Simulation summary

Compound, Space group, Theory, Result
olivine-type Ca2SiSe4, -, hybrid DFT (HSE06), calculated E_g^dir 3.46 eV; calculated fundamental gap including spin–orbit effects 3.42 eV
Ag3CdI3, "C2/m, No. 12", hybrid DFT (HSE06), calculated E_g^dir 1.10 eV
BaMnV2O8, "C2/c, No. 15", r2SCAN+U, calculated E_g^dir 2.41 eV; calculated fundamental gap including spin–orbit effects 2.37 eV
RbLuBeF6, "P2_1/m, No. 11", hybrid DFT (HSE06), calculated E_g^dir 9.68 eV; calculated fundamental gap including spin–orbit effects 9.61 eV; density ρ 5.15 g/cm3; decomposition energy ΔE_d (compound minus competing phases) -13 meV per atom